DFT results

When the bimolecular gas-phase abstraction step H + TiI₄ → TiI₃ + HI is calculated with ωB97M-V//ωB97X-D3(BJ) (remark: this method missed its lab check on activation energies), the ΔH‡(298 K) relative to separated reactants on the doublet surface is 2.8 kJ/mol.
When the gas-phase reaction Rh(iPr-amd)(C2H4)2 + H2 → RhH(C2H4)2 + HiPr-amd (iPr-amd: N,N'-diisopropylacetamidinato) is calculated with ωB97M-V//PBE0-D3(BJ) (remark: not checked against measurements; the saddle lies below the separated products; oxidative addition wasn't searched), the Δ‡H (one step, 298 K, from separated reactants) is 74.0 kJ/mol, the one-step free-energy barrier at T = 298 K and p = 1 bar, measured from the isolated reactants is 111 kJ/mol, the one-step free-energy barrier at T = 500 K and p = 1 bar, measured from the isolated reactants is 137 kJ/mol and the one-step free-energy barrier at T = 700 K and p = 1 bar, measured from the isolated reactants is 164 kJ/mol.
We ran ωB97M-V//ωB97X-D3(BJ) on the gas-phase protolysis Ti(N(CH3)2)4 + CH3OH → Ti(N(CH3)2)3(CH3O) + HN(CH3)2 (remark: this method missed its lab check on activation energies) and found that its Δ‡H at 298 K (singlet PES, referenced to separated reactants) is -7.1 kJ/mol.
When the gas-phase reaction Mo(cyclo[CH2CHCHCHCHCHCH])(CO)2 + Si(OH)2(OSiH3)2 → MoH(cyclo[CH2CHCHCHCHCHCH])(OSi(OH)(OSiH3)2)(CO)2 (second reactant: a molecular model of a geminal silanol; surface modeled: silica) is calculated with r2SCAN-D4//ωB97X-D3(BJ) (remark: not checked against measurements), the Δ‡H at 298 K (singlet PES, referenced to separated reactants) is -28.1 kJ/mol.
We ran ωB97M-V//PBE0-D3(BJ) on the gas-phase reaction TiHI3 → TiI2 + HI (remark: not checked against measurements; the functionals disagree widely; spin-contaminated; the products need a change of spin) and found that its enthalpy of activation, ΔH‡, at T = 298 K for one step is 159.2 kJ/mol, its single-step barrier height in Gibbs free energy at 298 K and 1 bar is 151 kJ/mol, its single-step barrier height in Gibbs free energy at 500 K and 1 bar is 146 kJ/mol and its single-step barrier height in Gibbs free energy at 700 K and 1 bar is 142 kJ/mol.
When the insertion SnCl₄(g) + SiF₂(g) → Sn(SiClF₂)Cl₃(g) is calculated with ωB97M-V//ωB97X-D3(BJ) (remark: this method missed its lab check on activation energies), the Δ‡H at 298 K (singlet PES, referenced to separated reactants) is 15.5 kJ/mol.
We ran r2SCAN-D4//PBE0-D3(BJ) on the gas-phase reaction Al(CH2CHCH2)I2 → AlHI2 + CH2CCH2 (remark: the same calculation in ωB97M-V missed its lab check on main-group barriers; the saddle lies below the separated products) and found that its ΔH‡ at 298 K for one step is 170.2 kJ/mol.
When the gas-phase reaction Al(CH3CH(CH3)O)(CH3)2 + SiH(NH2)3 → AlH(CH3CH(CH3)O)(CH3) + Si(CH3)(NH2)3 (second reactant: a molecular model of a hydride on nitride; surface modeled: silicon nitride) is calculated with ωB97M-V//ωB97X-D3(BJ) (remark: not checked against measurements; another of the model's groups binds in the highest saddle, which may lie too low), the Δ‡H at 298 K (singlet PES, referenced to separated reactants) is 37.7 kJ/mol.
We ran PW6B95-D3(BJ)//ωB97X-D3(BJ) on the gas-phase abstraction Ir(EtCp)(cod) + CH3 → Ir(cyclo[C(CHCH3)CHCHCHCH])(cod) + CH4 (cod: 1,5-cyclooctadiene) (remark: the same calculation in ωB97M-V missed its lab check on activation energies) and found that its ΔH‡(298 K) relative to separated reactants on the doublet surface is 25.6 kJ/mol.
When the gas-phase reaction SiH2(NEt2)2 + H2O → SiH(NEt2)2(OH) + H2 is calculated with ωB97M(2)//PBE0-D3(BJ) (remark: not checked against measurements; the barrier from the reactants' complex may be much higher), the Δ‡H (one step, 298 K, from separated reactants) is 120.1 kJ/mol.
We ran r2SCAN-D4//ωB97X-D3(BJ) on the gas-phase reaction CoCp(CO)2 + Si(NH2)4 → Co(NHSi(NH2)3)(CO)2 + CpH (second reactant: a molecular model of an amino group; surface modeled: silicon nitride) (remark: not checked against measurements; the saddle lies below the separated products; another of the model's groups binds in the highest saddle, which may lie too low) and found that its Δ‡H at 298 K (singlet PES, referenced to separated reactants) is 120.5 kJ/mol.
We ran r2SCAN-D4//ωB97X-D3(BJ) on the vapor-phase conversion of GeCl₄ and SiH₂I₂ into GeCl₃I and SiH₂ClI by exchange of ligands (remark: not checked against measurements) and found that its Δ‡H at 298 K (singlet PES, referenced to separated reactants) is 136.6 kJ/mol.
We ran PW6B95-D3(BJ)//ωB97X-D3(BJ) on the addition channel of the gas-phase RuOF₄ + NH₃ reaction leading to Ru(NH₂)(OH)F₄ (remark: not checked against measurements; spin-contaminated) and found that its Δ‡H at 298 K (singlet PES, referenced to separated reactants) is 137.1 kJ/mol.
When the gas-phase reaction Cu(OEt) → Cu(OH) + C2H4 is calculated with CCSD(T)//PBE0-D3(BJ) (remark: not checked against measurements), the enthalpy of activation, ΔH‡, at T = 298 K for one step is 219.2 kJ/mol.
We ran PW6B95-D3(BJ)//ωB97X-D3(BJ) on the gas-phase reaction CoCp(CO)2 + Si(NH2)4 → Co(NH2)(CO)2 + Si(NH2)3(cyclo[CHCHCHCHCH]) (second reactant: a molecular model of an amino group; surface modeled: silicon nitride) (remark: not checked against measurements; the saddle lies below the separated products; another of the model's groups binds in the highest saddle, which may lie too low) and found that its Δ‡H at 298 K (singlet PES, referenced to separated reactants) is 165.1 kJ/mol.
We ran PW6B95-D3(BJ)//ωB97X-D3(BJ) on the vapor-phase conversion of CrO₂Cl₂ and Al(CH₃)₃ into CrO₂(CH₃)Cl and Al(CH₃)₂Cl by exchange of ligands (remark: not checked against measurements) and found that its Δ‡H at 298 K (singlet PES, referenced to separated reactants) is -6.7 kJ/mol.
We ran ωB97M-V//ωB97X-D3(BJ) on the gas-phase ligand exchange MoO2(acac)2 + Si2H6 → MoH(O)2(acac) + CH3C(O)CHC(CH3)OSiH2SiH3 (acac: acetylacetonate) (remark: not checked against measurements; part of the path wasn't followed, so the barrier may be higher) and found that its Δ‡H at 298 K (singlet PES, referenced to separated reactants) is 128.8 kJ/mol.
We ran ωB97M-V//ωB97X-D3(BJ) on the gas-phase oxidative addition of N₂H₄ to RhCl(CO)₂ to form Rh(NH₂)₂Cl(CO)₂ (remark: this method missed its lab check on activation energies; spin-contaminated) and found that its Δ‡H at 298 K (singlet PES, referenced to separated reactants) is 66.5 kJ/mol.
We ran PBE0-D3(BJ) on the gas-phase reaction Al(C2H5)2Br → AlH(C2H5)Br + C2H4 (remark: the same calculation in ωB97M-V missed its lab check on main-group barriers; the saddle lies below the separated products) and found that its ΔH‡ at 298 K for one step is 131.7 kJ/mol and its activation entropy ΔS‡ at 298 K, 1 bar, one step is -12 J/(mol K).
When the gas-phase reaction Al(dmap)I2 → Al(CH3)I2 + CH3N(CH3)CH2CHO (dmap: 1-dimethylamino-2-propoxide) is calculated with CCSD(T)//PBE0-D3(BJ) (remark: the same calculation in ωB97M-V missed its lab check on main-group barriers; the saddle lies below the separated products), the ΔH‡ at 298 K for one step is 291.4 kJ/mol.
When the gas-phase reaction Bi(OMe)3 + H2O → Bi(OH)(OMe)2 + MeOH is calculated with ωB97M(2)//PBE0-D3(BJ) (remark: not checked against measurements; the barrier from the reactants' complex may be much higher), the Δ‡H (one step, 298 K, from separated reactants) is 19.1 kJ/mol.
When the gas-phase reaction Rh(acac)(chd) + H2 → RhH(chd) + Hacac (acac: acetylacetonato, chd: 1,3-cyclohexadiene) is calculated with CCSD(T)//PBE0-D3(BJ) (remark: not checked against measurements; the saddle lies below the separated products; oxidative addition wasn't searched), the Δ‡H (one step, 298 K, from separated reactants) is 112.5 kJ/mol.
When the gas-phase reaction ZnMe(NHEt) → ZnMe(NH2) + C2H4 is calculated with ωB97M(2)//PBE0-D3(BJ) (remark: not checked against measurements), the enthalpy of activation, ΔH‡, at T = 298 K for one step is 267.2 kJ/mol.
When the gas-phase reaction Si(OMe)3(OEt) → SiH(OMe)3 + MeCHO is calculated with CCSD(T)//PBE0-D3(BJ) (remark: not checked against measurements), the enthalpy of activation, ΔH‡, at T = 298 K for one step is 310.0 kJ/mol.